Calculated properties

At the rev-vdW-DF2//r2SCAN+rVV10 level, the reaction O-H* + HfI4 → O-HfI3* + HI (first ligand exchange) on α-cristobalite SiO2(101) with 4.9 single silanols per nm² (1.63 nm² cell) (remark: r2SCAN+rVV10 missed its lab check on barriers; a lower path may exist) shows an Ea from the adsorbed state of 0.47 eV, an ETS − E(separated reactants) of -0.39 eV, a backward barrier from an intermediate of 0.34 eV and an overall reaction barrier, maximum energy rise from any state to a subsequent state, including product desorption of 0.53 eV.
According to RPBE//r2SCAN+rVV10, the etch step (*Si)2SiF2 → the surface without it + SiF2(g) (SiF2 leaving; once the site has reacted with 1 HF) on H-terminated Si(111) with one H per top-layer Si atom (surface unit cell of 1.15 nm²) (remark: r2SCAN+rVV10 missed its lab check on barriers; no saddle was found) has an energy barrier of 2.04 eV.